First-principles data

Calculations on oxygen-site hydrogen (H$_{\mathrm{O}}$) in monoclinic ZrO$_{2}$ (P2$_{1}$/c, monoclinic) (on the 4e site with 3 Zr + 1 O neighbours at a mean 2.21 Å) with r²SCAN yield a unpaired electrons (charge +1) of 0.0, a unpaired electrons (charge 0) of 1 and a unpaired electrons (charge -1) of 0.0.

Calculations on the polar dissociation of an isolated Rh(CO)$_{2}$(NO) molecule to Rh(CO)$_{2}$⁻ and NO⁺ by electron impact with PBE0-D3(BJ)//ωB97X-D3(BJ) (remark: not checked against measurements) yield a thermochemical threshold energy at 0 K of 9.43 eV.

Calculations on Zr$_{5}$Pb$_{3}$ (P6$_{3}$/mcm, hexagonal) (r2SCAN structure) with r2SCAN with spin–orbit coupling yield a mean Fermi velocity of 3.35 ×10⁵ m/s.

Calculations on B on Si's site in alpha-quartz SiO2 (P3221) (charge 0, spin 1/2, about C1 symmetry, nucleus: B with 3 O at 1.37 Å, part of the defect, 2.39 Å from the atom with the most spin) with r2SCAN on HSE06 geometries yield a quadrupole coupling eQVzz/h of ¹¹B of 3.37 MHz and a net spin on the atom (in its Voronoi cell) of -0.003 electrons.

Calculations on Fe_4 cluster on the clean Ti-terminated TiN(111) surface (lowest form found, unreacted with the surface) with RPBE (remark: the same calculation in r2SCAN+rVV10 missed its lab check; the slab's magnetism may be an artefact; its magnetic state differs between methods) yield a binding energy per atom against isolated adatoms (positive if bound) of 0.27 eV, an energy per atom relative to the bulk metal of 0.37 eV, a binding energy per atom against free atoms (positive if bound) of 3.90 eV and an energy to split into adsorbed clusters of 2 and 2 atoms of 0.58 eV.

With scalar-relativistic LDA, we obtain for a single gas-phase pair of neutral Li and Se atoms (lowest electronic state found, head-on collision, by centre-of-mass energy) (remark: not checked against measurements) a distance of closest approach (at 1000 eV) of 0.2791 Å and a distance of closest approach (at 3000 eV) of 0.1655 Å.

With HSE06 ΔSCF on r2SCAN geometries, we obtain for interstitial Mo in diamond cubic Si (Fd-3m) (charge 0, atom: Si with 4 Si at 2.33 to 2.40 Å and 1 Mo at 2.43 Å, 2.4 Å from the defect) (remark: such values missed their lab check; one k-point can split like atoms by about 0.3 eV; the frozen core may make Si's shifts 10 to 20% too large) a core-level Si 2p binding-energy shift (relative to the perfect crystal) of 0.30 eV.

With HSE06 on r2SCAN geometries, we obtain for an O atom (bonded to 3 In and 1 Zn; 2.63 Å from the defect) at an O vacancy holding two H (charge +2; as one H on metal and a hydroxyl; the missing O was bonded to 4 In and 1 Zn; nearest metals Zn at 2.0 Å, In at 2.3 Å, In at 2.6 Å, In at 2.7 Å and In at 2.8 Å) in amorphous In-Zn-O with In:Zn = 5:1 (remark: such values missed their lab check; a learned potential made the glass) a quadrupole coupling C_Q of ¹⁷O of -2.00 MHz.